Calculated properties

Ru2Al4Si in Pnma by DFT (r2SCAN) -> volume 15.2 Å³/atom
Ba6Ni5O15 in R32, temperature: 300 by Boltzmann equation in r2SCAN+U -> mean width of the phonons, as a share of their frequency, in r2SCAN+U at 300 K 6.3 %, share of the lattice thermal conductivity that is tunnelling between modes in r2SCAN+U at 300 K 23 %
MnIr3Al2 in P-3m1 by DFT (r2SCAN) -> bulk modulus 241 GPa
ScCr(BO3)2 in R-3, temperature: 300 by DFT (r2SCAN) (remark: without scattering by spins) -> lattice thermal conductivity in its best direction at 300 K by the Boltzmann equation in r2SCAN 26.18 W/(m K), mean lattice thermal conductivity with one isotope of each element at 300 K by the Boltzmann equation in r2SCAN 24.64 W/(m K), lattice thermal conductivity along a at 300 K by the Boltzmann equation in r2SCAN 26.18 W/(m K), lattice thermal conductivity along b at 300 K by the Boltzmann equation in r2SCAN 26.18 W/(m K), lattice thermal conductivity along c at 300 K by the Boltzmann equation in r2SCAN 20.79 W/(m K)